Calculated properties

| Compound | Symmetry | Case | Theory | Remark | Result | observed |
|---|---|---|---|---|---|---|
| RbRuCl6 | R-3m | - | r²SCAN | - | length of lattice vector a 9.544 Å; lattice parameter c 8.467 Å | - |
| ordered Cd0.75Hg0.25S | P-43m | Au_Cd, 1 out of 12 | r²SCAN | - | length of lattice vector a 5.883 Å; mean dopant-site bond length (CN = 4) 2.477 Å; ΔV/V (per-atom volumes) -0.858 % | - |
| Nb2Ti3C5 | R-3m | N_C (site 2 of 3), 1 out of 20 | r²SCAN | - | length of lattice vector a 3.106 Å; lattice parameter c 37.94 Å; mean dopant-site bond length (CN = 6) 2.207 Å; ΔV/V (per-atom volumes) -0.277 % | - |
| Au3Sn2Sb | C2/c | - | r²SCAN | - | length of lattice vector a 11.07 Å; unit cell dimension b 8.588 Å; lattice parameter c 6.895 Å; calculated density 10.40 g/cm³; average distance from each atom to its closest neighbor 2.765 Å; ∠(a, c) of the conventional cell 112.3 ° | - |
| SrAg3Ga2 | P6/mmm | - | r²SCAN | - | length of lattice vector a 5.789 Å; lattice parameter c 4.311 Å | - |
| Co5Pt7 | Cm | Ni_Co (site 4 of 5), 1 out of 15 | r²SCAN | - | length of lattice vector a 11.32 Å; unit cell dimension b 3.816 Å; lattice parameter c 8.501 Å; mean dopant-site bond length (CN = 12) 2.617 Å; ΔV/V (per-atom volumes) -0.320 % | - |
| MgCd2SSe2 | Immm | - | r²SCAN | - | length of lattice vector a 3.921 Å; unit cell dimension b 5.541 Å; lattice parameter c 11.80 Å; calculated density 5.687 g/cm³; average distance from each atom to its closest neighbor 2.727 Å; average distance from Se to its 6 nearest neighbors 2.794 Å | - |
| AgBi2F8 | C2/m | - | r²SCAN | - | length of lattice vector a 14.72 Å; unit cell dimension b 3.637 Å; lattice parameter c 5.817 Å | - |
| Zr5S2 | C2/c | - | r²SCAN | - | length of lattice vector a 13.93 Å; unit cell dimension b 6.184 Å; lattice parameter c 6.441 Å; calculated density 6.284 g/cm³; average distance from each atom to its closest neighbor 2.603 Å; ∠(a, c) of the conventional cell 97.56 ° | - |
| CaPtSb | Pnma | - | r²SCAN | - | length of lattice vector a 7.392 Å; unit cell dimension b 4.589 Å; lattice parameter c 7.904 Å | - |
| TiVMo2O10 | P4 | - | r²SCAN | - | length of lattice vector a 6.719 Å; lattice parameter c 4.063 Å | - |
| MgY2ScC | P4/mmm | - | r²SCAN | - | length of lattice vector a 5.043 Å; lattice parameter c 4.531 Å | - |
| ZrTi2Al5 | I4/mmm | - | r²SCAN | - | length of lattice vector a 4.000 Å; lattice parameter c 16.61 Å | - |
| stishovite (SiO2) | P42/mnm | Li substituting for Si, 1 in 8 | r²SCAN | - | length of lattice vector a 4.214 Å; lattice parameter c 2.694 Å; mean dopant-site bond length (CN = 6) 1.907 Å; ΔV/V (per-atom volumes) 2.291 % | - |
| CsCl-type ruthenium aluminide | - | Gd_Ru, 6.25% Gd-doped | GGA-PBEsol | - | length of lattice vector a 3.008 Å; mean dopant-site bond length (CN = 8) 2.796 Å; ΔV/V (per-atom volumes) 3.303 % | - |
| CdF2 (cadmium(II) fluoride) | P42/mnm | - | r²SCAN | - | length of lattice vector a 5.103 Å; lattice parameter c 3.516 Å | - |
| CrFe4Rh | F-43m | - | r²SCAN | - | length of lattice vector a 6.785 Å; calculated density 8.044 g/cm³; average distance from each atom to its closest neighbor 2.528 Å; average distance from Cr to its 16 nearest neighbors 2.843 Å | - |
| YbBO3 | R-3c | - | r²SCAN | - | length of lattice vector a 4.903 Å; lattice parameter c 16.10 Å | - |
| Cu5GaAl2 | I4/mmm | - | r²SCAN | - | length of lattice vector a 4.191 Å; lattice parameter c 11.38 Å; calculated density 7.335 g/cm³; average distance from each atom to its closest neighbor 2.514 Å; smallest interatomic separation 2.508 Å | - |
| Hf2NbVN4 | Cm | - | r²SCAN | - | length of lattice vector a 10.29 Å; unit cell dimension b 3.122 Å; lattice parameter c 5.527 Å | - |
| SnHg3Se4 | I-42m | In_Sn, 1 out of 4 | r²SCAN | - | length of lattice vector a 6.301 Å; lattice parameter c 12.61 Å; mean dopant-site bond length (CN = 4) 2.676 Å; ΔV/V (per-atom volumes) -0.835 % | - |
| Sr4CaAl9 | R-3m | - | r²SCAN | - | length of lattice vector a 5.819 Å; lattice parameter c 35.58 Å | - |
| UAgCu4 | F-43m | - | GGA-PBEsol | not the ground state | length of lattice vector a 7.033 Å | a = 7.115 Å (AuBe5 type) |
| Hf5In2 | C2/m | - | GGA-PBEsol | - | length of lattice vector a 13.65 Å; unit cell dimension b 3.101 Å; lattice parameter c 7.642 Å; calculated density 12.46 g/cm³; average distance from each atom to its closest neighbor 3.046 Å; ∠(a, c) of the conventional cell 112.4 ° | - |